DFT results

We ran r²SCAN+rVV10 on a surface O atom (bonded to H and 2 Al, and to Al of the adsorbate; donating an H bond to O; 0.1 Å above the adsorbate-free surface's top heavy atom) beside the adsorbed product of the step O-AlEt2* + H2O2 → O-AlEt(OEt)* + H2O (earlier: AlEt3 monomer binds at O-H and loses Et as C2H6) on hydroxyl-terminated α-Al2O3(0001) at a bridging OH coverage of 15.3 nm⁻² (coverage = 0.73/nm2) (remark: the product may have lower forms) and found that its bond length O-H is 1.00 Å, its shortest bond length O-Al is 1.89 Å, its longest bond length O-Al is 2.22 Å, its bond length O-Al (to the adsorbate) is 1.86 Å and its hydrogen-bond length from H to its acceptor (donated to O) is 1.78 Å.

When a surface O atom (bonded to H and Sn, and to Ga of the adsorbate; level with the adsorbate-free surface's top heavy atom; one of 2 alike) beside the adsorbed product of the step O-H* + O-GaMe2* → (O)2GaMe* + CH4 (earlier: GaMe3 binds at O-H and loses Me as CH4) on rutile SnO2(110) hydroxylated to 4.7 terminal OH and 4.7 bridging OH per nm² (coverage = 0.78/nm2) is calculated with r²SCAN+rVV10 (remark: the product may have lower forms), the bond length O-H is 0.97 Å, the bond length O-Sn is 2.08 Å and the bond length O-Ga (to the adsorbate) is 2.05 Å.

We ran r²SCAN+rVV10 on an O atom (bonded to H and O; donating an H bond to O) of intact adsorbed H2O2 on clean anatase TiO2(101) (coverage = 0.86/nm2) and found that its bond length O-H is 0.99 Å, its bond length O-O is 1.44 Å, its hydrogen-bond length from H to its acceptor (donated to O) is 1.79 Å and its height above the adsorbate-free surface's top heavy atom is 1.9 Å.

When a surface O atom (bonded to H and 2 La, and to Ti of the adsorbate; 0.1 Å above the adsorbate-free surface's top heavy atom) beside the adsorbed product of the step O-H* + Ti(NMe2)4 → O-Ti(NMe2)3* + HNMe2 on hydroxylated h-La2O3(0001) with 10.0 OH nm⁻² (coverage = 0.83/nm2) is calculated with r²SCAN+rVV10 (remark: one of several forms of this termination; the surface is metastable, as it has a lower form; the product may have lower forms), the bond length O-H is 0.96 Å, the shortest bond length O-La is 2.52 Å, the longest bond length O-La is 2.65 Å and the bond length O-Ti (to the adsorbate) is 2.12 Å.